| Formula | Space group | System | Theory | Remark | VBM depth below vacuum [eV] |
|---|---|---|---|---|---|
| GaS | - | neutral S-on-Ga antisite in a sheet, 36-atom cell | GGA-PBE | doubtful | 5.85 |
| LiC | Immm | (100) surface, 9.1 Å film | HSE06@PBE | - | 6.89 |